| Compound | Symmetry | Case | Functional | Remark | Result |
|---|---|---|---|---|---|
| α-Al2O3 | R-3c, no. 167 | Ru substitutional on Al (RuAl), net spin 1 μB at charge -4 and 0 μB at charge -5 | HSE06 | one charge is never the lowest (negative U); an unsure charge correction | offset ΔQ of the potential energy curve minima for charge states -4 and -5 1.89 amu^½ Å; largest atom displacement on changing charge state, -4/-5 0.21 angstrom |
| diamond-cubic Ge | Fd-3m | O on Ge's site, net spin 0 μB at charge 0 and 1 μB at charge -1 | HISS | it has rearranged away from the named sites | offset ΔQ of the potential energy curve minima for charge states 0 and -1 2.74 amu^½ Å; largest atom displacement on changing charge state, 0/-1 0.13 angstrom |
| monoclinic HfO2 | - | Rh substitutional on Hf (RhHf), net spin 0 μB at charge -1 and 1 μB at charge -2 | HSE06 | - | offset ΔQ of the potential energy curve minima for charge states -1 and -2 2.84 amu^½ Å; largest atom displacement on changing charge state, -1/-2 0.35 angstrom |
| β-N4Si3 | P6_3/m, no. 176 | S substitutional on N (SN), on the N site with 3 Si neighbours at a mean 1.74 Å, net spin 0 μB at charge -1 and 1 μB at charge -2, in a metastable form at charge -1 | r2SCAN | it has rearranged away from the named sites; one charge is never the lowest (negative U) | offset ΔQ of the potential energy curve minima for charge states -1 and -2 3.75 amu^½ Å; largest atom displacement on changing charge state, -1/-2 0.49 angstrom |
| α-quartz O2Si | P3_221, no. 154 | Zn substitutional on Si (ZnSi), net spin 1 μB at charge +1 and 0 μB at charge 0, in a metastable form at charge +1 | HSE06 | it has rearranged away from the named sites; the same atoms are lower as another defect | offset ΔQ of the potential energy curve minima for charge states +1 and 0 8.17 amu^½ Å; largest atom displacement on changing charge state, +1/0 0.90 angstrom |
| GaInO4Zn | P2/m, no. 10 | O-site vacancy (VO), with its cations ordered, on the O site with 1 Ga + 3 In neighbours at a mean 2.15 Å, net spin 0 μB at charge +2 and 1 μB at charge +1, in a metastable form at charge +1 | r2SCAN | one charge is never the lowest (negative U); one charge would lose its carrier to a band | offset ΔQ of the potential energy curve minima for charge states +2 and +1 3.28 amu^½ Å; largest atom displacement on changing charge state, +2/+1 0.16 angstrom |
| bixbyite O3Y2 | - | O-site vacancy (VO), net spin 0 μB at charge 0 and 1 μB at charge -1 | HSE06 | - | offset ΔQ of the potential energy curve minima for charge states 0 and -1 1.97 amu^½ Å; largest atom displacement on changing charge state, 0/-1 0.10 angstrom |
| hafnon (HfO4Si) | - | P substitutional on Si (PSi), net spin 1 μB at charge 0 and 0 μB at charge -1 | HISS | one charge is never the lowest (negative U); it has rearranged away from the named sites | offset ΔQ of the potential energy curve minima for charge states 0 and -1 7.64 amu^½ Å; largest atom displacement on changing charge state, 0/-1 0.97 angstrom |
| Si | - | Bi–vacancy pair (E center) (BiSi–VSi), net spin 2 μB at charge +1 and 1 μB at charge 0 | r2SCAN | the spin is unsure; may be a broken-symmetry spin state | offset ΔQ of the potential energy curve minima for charge states +1 and 0 1.39 amu^½ Å; largest atom displacement on changing charge state, +1/0 0.08 angstrom |
| AsGa | - | Pt substitutional on Ga (PtGa), net spin 0 μB at charge -1 and 1 μB at charge -2 | DD-r2SCAN | the spin is unsure | offset ΔQ of the potential energy curve minima for charge states -1 and -2 4.99 amu^½ Å; largest atom displacement on changing charge state, -1/-2 0.19 angstrom |
| O vacancy in the vicinity of the a-InGa3Zn2O8/a-HfO2 interface | - | 2.0 Å into the amorphous HfO2 from interface 2, at a site bonded to 3 Hf | HSE06 | one site in one model; one charge is only metastable; not converged with the cell's size; a charge may be bound only by the small cell; a lower structure may be missing; this method missed its lab check; includes rebonding | total mass-weighted displacement, +2/0 12.7 amu^½ Å |
| 4H-CSi | - | Cl substitutional on C (ClC), on the hexagonal site of C, net spin 1 μB at charge 0 and 0 μB at charge -1 | DD-r2SCAN | - | offset ΔQ of the potential energy curve minima for charge states 0 and -1 1.03 amu^½ Å; largest atom displacement on changing charge state, 0/-1 0.13 angstrom |
| zincblende GeSi | F-43m, no. 216 | S substitutional on Si (SSi), an ordered alloy, net spin 0 μB at charge +2 and 1 μB at charge +1 | r2SCAN | - | offset ΔQ of the potential energy curve minima for charge states +2 and +1 0.60 amu^½ Å; largest atom displacement on changing charge state, +2/+1 0.02 angstrom |
| O vacancy close to the Ge(001)/Al2O3 interface | - | 3.5 Å into the amorphous Al2O3 from interface 1, the upper (001) face of Ge against Al2O3, at a site bonded to 3 Al | HSE06 | one site in one model; one charge is only metastable; includes a wider rearrangement of the stack; not converged with the cell's size; a lower structure may be missing; this method missed its lab check; includes rebonding | total mass-weighted displacement, +2/0 22.5 amu^½ Å |
| interstitial oxygen near the interface between amorphous Al2O3 and the underlying amorphous InGaZnO4 | - | 2.3 Å into the amorphous InGaZnO4 from interface 1, bonded to 2 O at charge +2, bonded to 2 Ga + 1 Zn at charge -2 | HSE06 | one site in one model; the glass itself may hold the carrier; includes a wider rearrangement of the stack; the defect moves or rebonds away from this site; this method missed its lab check; includes rebonding | total mass-weighted displacement, +2/0 32.2 amu^½ Å |
| interstitial H near the SiO2/4H-SiC interfaces on both polar faces | - | 1.6 Å into the amorphous SiO2 from interface 1, the Si face, (0001), of 4H-SiC against SiO2, bonded to 1 O at charge +1, bonded to 1 Si at charge -1 | HSE06 | one site in one model; its depth differs with its charge; this method missed its lab check; includes rebonding | total mass-weighted displacement, +1/-1 6.0 amu^½ Å |
| bixbyite In2O3 | Ia-3, no. 206 | O interstitial (O_i), net spin 1 μB at charge -1 and 0 μB at charge -2 | r2SCAN | one charge is never the lowest (negative U) | offset ΔQ of the potential energy curve minima for charge states -1 and -2 3.11 amu^½ Å; largest atom displacement on changing charge state, -1/-2 0.20 angstrom |
| AlN | - | complex of an Y substitutional on Al and an Al-site vacancy (YAl–VAl), net spin 2 μB at charge -1 and 1 μB at charge -2, in a metastable form at charge -2 | r2SCAN | - | offset ΔQ of the potential energy curve minima for charge states -1 and -2 1.18 amu^½ Å; largest atom displacement on changing charge state, -1/-2 0.18 angstrom |
| H_i near the interfaces of the HfO2/SiO2/Si(110) stack | - | 2.7 Å into the amorphous SiO2 from interface 3, the second interface of SiO2 with HfO2, bonded to 1 O at charge +1, bonded to 1 Hf at charge -1 | HSE06 | one site in one model; one charge is only metastable; its depth differs with its charge; this method missed its lab check; includes rebonding | total mass-weighted displacement, +1/0 8.6 amu^½ Å |
| hexagonal La2O3 | P-3m1, no. 164 | Zr substitutional on La (ZrLa), net spin 1 μB at charge 0 and 0 μB at charge -1 | DD-r2SCAN | - | offset ΔQ of the potential energy curve minima for charge states 0 and -1 2.58 amu^½ Å; largest atom displacement on changing charge state, 0/-1 0.10 angstrom |
| an O vacancy near the interface of Hf0.5Zr0.5O2/SiO2 on Si(001) | - | 4.7 Å into the amorphous Hf0.5Zr0.5O2 from interface 3, the second interface of SiO2 with Hf0.5Zr0.5O2, at a site bonded to 2 Hf + 1 Zr | HSE06 | one site in one model; a metastable level; the glass itself may hold the carrier; includes a wider rearrangement of the stack; not converged with the cell's size; this method missed its lab check; includes rebonding | total mass-weighted displacement, +1/0 35.5 amu^½ Å |
| monoclinic O2Zr | - | Ru substitutional on Zr (RuZr), net spin 3 μB at charge +1 and 2 μB at charge 0 | r2SCAN | - | offset ΔQ of the potential energy curve minima for charge states +1 and 0 1.39 amu^½ Å; largest atom displacement on changing charge state, +1/0 0.14 angstrom |
| monoclinic Ga2O3 | - | O-site vacancy (VO), on the O site with 3 Ga neighbours at a mean 1.91 Å, net spin 1 μB at charge +1 and 0 μB at charge 0, in a metastable form at charge 0 | HISS | one charge is never the lowest (negative U) | offset ΔQ of the potential energy curve minima for charge states +1 and 0 4.04 amu^½ Å; largest atom displacement on changing charge state, +1/0 0.33 angstrom |
| GaN | - | Ta substitutional on Ga (TaGa), net spin 0 μB at charge +2 and 1 μB at charge +1 | HISS | - | offset ΔQ of the potential energy curve minima for charge states +2 and +1 1.74 amu^½ Å; largest atom displacement on changing charge state, +2/+1 0.10 angstrom |